First-principles data

amorphous indium gallium zinc oxide with an atomic ratio of In:Ga:Zn = 1:3:2, Zn atom (bonded to 4 O; 2.81 Å from the defect) at an O vacancy (charge +2; the missing O was bonded to 2 Ga; nearest metals Ga at 1.6 Å, Ga at 2.7 Å, Zn at 2.8 Å, Ga at 3.1 Å and In at 3.5 Å) by DFT (r2SCAN) (remark: not checked against measurements; a learned potential made the glass; includes a lasting rearrangement of the glass; without the cell's charged background, about 0.2 eV higher per unit of positive charge; with the core hole its sign may differ) => initial-state Zn 1s binding-energy shift (relative to its element's mean in the defect-free film) 0.28 eV, initial-state Zn 1s binding-energy shift (relative to the same atom without the defect) 0.26 eV
clean InAs(110), reaction H2S(g) → SH* + H* (dissociative adsorption; SH goes to the In atom and H to the As atom) at two bonded surface atoms (bare In and bare As), 1.57 nm² cell by transition-state theory on r2SCAN+rVV10 (remark: this method missed its lab check on barriers) => log10 of the rate of crossing the barrier in s⁻¹ (from the gas at 1 Torr, per free site, 400 °C) 1.1, log10 of the rate of crossing the barrier in s⁻¹ (from the gas at 1 Torr, per free site, 550 °C) 1.4, log10 of the rate of crossing the barrier in s⁻¹ (from the gas at 1 Torr, per free site, 700 °C) 1.7, log10 of the rate constant of crossing the barrier in s⁻¹ (from the adsorbed state, 400 °C) 6.0, log10 of the rate constant of crossing the barrier in s⁻¹ (from the adsorbed state, 550 °C) 7.3, log10 of the rate constant of crossing the barrier in s⁻¹ (from the adsorbed state, 700 °C) 8.1
amorphous oxide of In and Zn in the atomic ratio 1:3, H atom (neighbours Zn at 1.63 Å (which has 3 O), Zn at 1.73 Å (4 O); nearest O at 2.56 and 2.58 Å) at two interstitial H from a split H2 (charge 0; as one H on metal and a hydroxyl; the metals nearest to either H are Zn at 1.6 Å, Zn at 1.7 Å, Zn at 2.5 Å, Zn at 2.5 Å and In at 2.7 Å) by LAK on r2SCAN geometries (remark: such values missed their lab check, which had only other elements; a learned potential made the glass; includes a lasting rearrangement of the glass) => quadrupole coupling C_Q of ²H 0.087 MHz, field-gradient asymmetry η 0.03
hafnium(IV) oxide (space group No. 29), complex formed by tantalum incorporated on the hafnium sublattice and lanthanum incorporated on the hafnium sublattice, charge -3, spin 1/2, about C1 symmetry, nucleus: Ta with 6 O at 2.00 to 2.39 Å and 1 Hf at 2.93 Å, part of the defect and with the most spin by hybrid DFT (HSE06) (remark: transition-metal guests' couplings missed their lab check; much of the isotropic part may be the PAW potential's error; the PAW potential made test molecules' isotropic parts too large; the electron may be partly the host's own; the orbital term is left out, and may be large; the isotropic part lacks core polarization; in a test radical the isotropic part was over 25% off the all-electron value) => isotropic ¹⁸¹Ta hyperfine coupling a -205 MHz
OH-terminated amorphous InGaZnO₄ (6.9 OH nm⁻²), C atom (in C12H33N4Zr; bonded to 3 H and N; one of 4 alike) of reacted Zr(NEtMe)4 (turned into C12H33N4Zr (with H from the slab, on Ga and O)), at a coverage of 0.43/nm² by r2SCAN ΔSCF on r2SCAN+rVV10 geometries (remark: its lab check passed, but had no case like this; one small patch, and a learned potential made the glass; the surface is metastable, as it has a lower form; other products may be lower) => core-level C 1s binding energy (from the vacuum level of the adsorbate-free surface, calibrated to one measured line) 289.92 eV
titanium(III) nitride (space group No. 225), vacancy-mediated migration of gallium, replacing nitrogen, with a nitrogen-site vacancy as its partner by DFT (r2SCAN) (remark: this method missed its lab check) => activation energy of diffusion at a fixed vacancy concentration 2.94 eV
bare α-Al₂O₃(0001), one impact of a neutral 50 eV Ar atom, incident along the normal, aimed at a point 0.1 Å from the highest Al atom, on a line that passes 0.10 Å from Al at the top and 1.61 Å from O 0.1 Å below the top, slab at 0 K, depths below the host's highest atom, negative above it by r2SCAN molecular dynamics (remark: one trajectory, not a mean) => distance from the projectile to its nearest atom (at 52.3 fs) 2.47 Å, distance from the projectile to its nearest atom (at 75.3 fs) 2.82 Å, distance from the projectile to its nearest atom (at 94.5 fs) 3.14 Å, distance from the projectile to its nearest atom (at 112.3 fs) 3.45 Å, distance from the projectile to its nearest atom (at 129.6 fs) 4.12 Å
carbon interstitial close to the amorphous Al₂O₃/amorphous InGaZn₄O₇ interface, 0.1 Å into the amorphous Al2O3 from interface 2, bonded to 2 O + 1 Zn at charge +3, bonded to 1 Ga + 1 O + 1 Zn at charge 0 by hybrid DFT (HSE06) (remark: one site in one model; one charge is only metastable; includes a wider rearrangement of the stack; the defect moves or rebonds away from this site; this method missed its lab check) => transition level above valence band of amorphous InGaZn4O7 (+2/+1) 4.78 eV, transition level below conduction band of amorphous InGaZn4O7 (+2/+1) -2.31 eV, transition level above valence band of amorphous Al2O3 (+2/+1) 4.88 eV, transition level below conduction band of amorphous Al2O3 (+2/+1) 0.55 eV, transition level above valence band of amorphous InGaZn4O7 (+2/0) 3.80 eV, transition level below conduction band of amorphous InGaZn4O7 (+2/0) -1.33 eV
amorphous oxide of In and Zn in the atomic ratio 2:1, O atom (bonded to 2 In and 2 Zn; 2.97 Å from the defect) at interstitial H (charge -1; as H on metal; nearest metals In at 1.8 Å, In at 1.9 Å, Zn at 2.9 Å, In at 3.0 Å and In at 3.2 Å) by LAK on r2SCAN geometries (remark: such values missed their lab check; a learned potential made the glass; usually not the lowest form at this charge) => quadrupole coupling C_Q of ¹⁷O -2.23 MHz
gas-phase addition reaction between Mo((CH₃)₃CN)2(N(CH₃)₂)2 and SiH₄ that gives Mo((CH₃)₃CNH)((CH₃)₃CN)(N(CH₃)₂)2(SiH₃) by ωB97M-V//ωB97X-D3(BJ) (remark: not checked against measurements) => activation enthalpy at 298 K (from separated reactants, singlet path) 172.9 kJ/mol
wurtzite gallium mononitride (space group No. 186), lead incorporated on the gallium sublattice, charge 0, spin 1/2, about C3v symmetry, nucleus: N with 3 Ga at 1.92 Å and 1 Pb at 2.25 Å, with the most spin by r2SCAN on HSE06 geometries => quadrupole coupling eQVzz/h of ¹⁴N -0.06 MHz, net spin on the atom (in its Voronoi cell) 0.187 electrons
the reaction Ir(C2H4)2* → Ir(C2H4)* + C2H4* on Ir(100) by harmonic transition-state theory on optB88-vdW//rev-vdW-DF2 (remark: the same calculation in rev-vdW-DF2 missed its lab check on barriers) => log10 of the backward rate constant in s⁻¹ (300 °C, per site at unit coverages) 8.5
I-precovered Mo(110) (6.2 I per nm²) with adsorbed H₂O, in-plane cell area 1.12 nm² by r2SCAN+rVV10//rev-vdW-DF2 (remark: the same calculation in rev-vdW-DF2 missed its lab check on clean surfaces) => adsorption energy (negative if bound) -0.60 eV, change in adsorption energy from the clean surface (positive if weaker) 0.19 eV
the gas-phase ligand exchange Hf(N(CH3)2)4 + Si2H6 → HfH(N(CH3)2)3 + CH3N(CH3)SiH2SiH3 by ωB97M-V//ωB97X-D3(BJ) (remark: not checked against measurements) => reaction enthalpy at 298 K 50.7 kJ/mol, Gibbs energy of reaction at 100 °C and 1 bar 44.3 kJ/mol, Gibbs energy of reaction at 200 °C and 1 bar 41.8 kJ/mol, Gibbs energy of reaction at 300 °C and 1 bar 39.3 kJ/mol, Gibbs energy of reaction at 400 °C and 1 bar 36.6 kJ/mol
amorphous oxide of Ga and Zn in the atomic ratio 1:5, Zn atom (with a share of the trapped electrons; neighbours O at 1.95, 1.97 and 2.06 Å; nearest metal Zn at 2.52 Å; 4.14 Å from the defect) at interstitial H (charge -1; as a hydroxyl; nearest metals Zn at 2.3 Å, Zn at 2.4 Å, Zn at 2.6 Å, Ga at 2.6 Å and Zn at 2.6 Å) by DFT (r2SCAN) (remark: a learned potential made the glass; metals trap two of the electrons, and in HSE06 such forms are almost never as stable as charge +1; includes a lasting rearrangement of the glass) => gain of s electrons in the atom's sphere (relative to the same atom without the defect) 0.06
NO on the OH/H-terminated Si₀.₅Ge₀.₅(100) surface (OH on each dimer's Si, H on its Ge, on alternate sides of the row), coverage 0.82 per nm², reacted: its N on 1 Ge and 1 Si, inserted into a surface bond, and in the surface 1 Ge-Si bond opened by HSE06-D3//r2SCAN+rVV10 (remark: not checked against measurements; one random arrangement of the alloy; other products may be lower) => reactive adsorption energy from the gas (negative if exothermic) -1.32 eV
the reaction SiH2I2* → SiHI2* + H* on Si-terminated NiSi2(111) precovered with 8.7 Cl per nm², 1.15 nm² cell by rev-vdW-DF2 (remark: not checked against measurements; the surface itself rearranges; an adsorbed state may be short-lived) => reaction energy (each species adsorbed separately) 1.03 eV
amorphous indium gallium zinc oxide with an atomic ratio of In:Ga:Zn = 3:1:1, In atom (bonded to 6 O at 2.16 to 2.26 Å), melt-quench model no. 6, without defects by HSE06 on r2SCAN geometries (remark: such values missed their lab check, which had only other elements; a learned potential made the glass; the sign means little, as η is near 1) => quadrupole coupling C_Q of ¹¹⁵In -103 MHz
titanium (space group No. 194), suspended 0.87 nm diameter [21̄1̄0]-oriented nanowire, 10 atoms per unit cell by DFT (r2SCAN) (remark: this method missed its lab check on elements' work functions; magnetic here, unlike the bulk, perhaps spuriously) => work function 3.72 eV
diamond-cubic Ge (space group Fd-3m), P on Ge's site next to Sb on Ge's site, net spin 0 μB at charge +2 and 1 μB at charge +1 by hybrid DFT (HSE06) (remark: one charge is never the lowest (negative U); the pair isn't bound at some charges) => transition level above valence band (+2/+1) 0.48 eV, transition level below conduction band (+2/+1) 0.31 eV
adlayer of MeCp on Al-terminated D023-ZrAl3(110), in-plane cell area 1.47 nm² by RPBE//rev-vdW-DF2 (remark: not checked against measurements; lies above a mixture of thinner and denser layers in rev-vdW-DF2) => mean formation energy per adsorbate (3.4 per nm², against CH4(g) and H2(g)) 7.47 eV
an O vacancy holding one H in amorphous In-Ga-Sn oxide (In:Ga:Sn = 4:1:1), mean over sites by DFT (r2SCAN) (remark: a learned potential made the glass; not checked against measurements; the RPA puts such levels lower in energy; some of its traps are shallow in r2SCAN, and may ionise in a larger cell; leaves out sites that trap nothing; at some sites another trap is over 1 eV lower) => transition level below conduction band (+1/-1) -1.06 eV, transition level below conduction band (+1/-1, after any downhill hop at each charge) -1.25 eV
O interstitial near the SiO₂/GaN(11̄00) interface, amorphous SiO₂ side of interface 1, depth 0.7 Å, bound to 2 Ga and 1 Si in the +2 charge state, 1 Ga and 1 Si in the -2 state by TASK (remark: one site in one model; includes a wider rearrangement of the stack; the defect moves or rebonds away from this site; the same calculation in HSE06 missed its lab check) => transition level above valence band of GaN (+2/+1) 0.69 eV, transition level above valence band of GaN (+1/0) 0.72 eV
perovskite CaTiO3 with 1 Bi for Ca and 1 K for Ca in 8 formula units, lowest arrangement found, stress-free, space group Pm, pseudocubic axes a ≤ b ≤ c, single domain at 0 K and fixed strain by DFT (LDA) (remark: the same calculation in r2SCAN+rVV10 missed its lab check; the perovskite cell's tilts and polarity may come from its cation order; functionals disagree over twofold along one direction; functionals give different space groups; the cell is polar, so this may be a frozen ferroelectric's response; r2SCAN+rVV10 overestimates undoped CaTiO3's permittivity) => lowest principal static permittivity 33.6, middle principal static permittivity 135, highest principal static permittivity 142